Computed values

PET-OMAD-S+D3(BJ) (machine-learned potential) run on Bi₃S₃O₂ in I4/mmm, No. 139, -1.5% uniaxial strain along [100] finished: lowest zone-center optical phonon frequency (negative if imaginary) = 10.39 cm-1
GGA-PBEsol run on NaAlAsH in P63mc, at 6 GPa finished: lowest zone-center optical phonon frequency (negative if imaginary) = 79.45 cm-1, relative permittivity ε_r (electronic contribution, averaged over directions) = 7.016, directionally averaged long-wavelength refractive index = 2.649, optical birefringence (extraordinary minus ordinary) = -0.437
GGA-PBEsol run on Pt₄AgTiCu₄ in Pmmm, No. 47, -4.5% biaxial strain in the (100) plane finished: lowest zone-center optical phonon frequency (negative if imaginary) = 48.20 cm-1
HISS run on MgZr₂Rh in P4mm, No. 99, at 6 GPa finished: lowest zone-center optical phonon frequency (negative if imaginary) = 139.8 cm-1